Simulation summary

DFT (r2SCAN) predicts that the Sr2Mn2CuAs2O2 (112) surface in I-4m2, No. 119 has an electron work function of 4.2 eV.

DFT (r2SCAN) gives the Sc5CO5 (010) surface in C2/m, No. 12 an electron work function of 1.9 eV.

DFT (r2SCAN) predicts that the Li3Ir (010) surface in Pnma, No. 62 has an electron work function of 2.6 eV.

DFT (r2SCAN) gives the LaIrCu (101) surface in Imma, No. 74 an electron work function of 2.7 eV.

r2SCAN+rVV10 predicts that the (001) surface of TaNb4C4 in I4/m has an electron work function of 3.8 eV.

DFT (r2SCAN) gives the Nb4NiGe (211) surface in P4/mcc, No. 124 (no spin) an electron work function of 4.2 eV.

DFT (r2SCAN) gives the Ta4BS5 (100) surface in C2/m, No. 12 an electron work function of 4.4 eV.

DFT-PBEsol predicts that the Pd3AgBi (21-1) surface in P2_1/m, No. 11 has an electron work function of 4.7 eV.

DFT (r2SCAN) gives the (111) surface of BaRu2Ge2 in Fddd an electron work function of 2.9 eV.

r2SCAN+rVV10 gives the Co3InSn2 (10-13) surface in P6/mmm, No. 191 an electron work function of 4.5 eV.

r2SCAN+rVV10 predicts that the YAgSb (210) surface in F-43m, No. 216 has an electron work function of 3.9 eV.

DFT (r2SCAN) predicts that the YNiIn2 (130) surface in Cmcm, No. 63 (no spin) has an electron work function of 3.8 eV.

r2SCAN+rVV10 gives the (001) surface of Sc3In2Se6 in C2/m an electron work function of 4.3 eV.

DFT (r2SCAN) gives the Zr2Ag3 (001) surface in P4/nmm, No. 129 an electron work function of 4.4 eV.

DFT (r2SCAN) gives the Sc3IrZn2 (02-21) surface in P-3m1, No. 164 an electron work function of 3.2 eV.

DFT (r2SCAN) gives the Ca4Cd3Pb (101) surface in I4/mmm, No. 139 an electron work function of 3.0 eV.